Simulation summary

Formula, Symmetry, Case, Theory, Mean atomic volume [Å³ per atom]
MoSeTe, P-6m2, +1.5% biaxial strain in the (0001) plane, PET-OMat-S+D3(BJ) (machine-learned potential), 22.3